Calculated properties

With r2SCAN+rVV10, we obtain for the ligand transfer F* + Hhfac → hfac* + HF, which hands hfac to a top Sn atom (originally bonded to 5 O and 1 F) on SnO₂(110) (rutile, fluorinated, F coverage 9.3 nm⁻²) (periodic surface cell, 1.29 nm² in area) (remark: sensitive to the slab's thickness) a TS Bader partial charge on the reacting Sn atom of 2.64 e, a TS Bader partial charge on the reacting F atom of -0.77 e and a TS Bader partial charge on the reacting H atom of 0.71 e.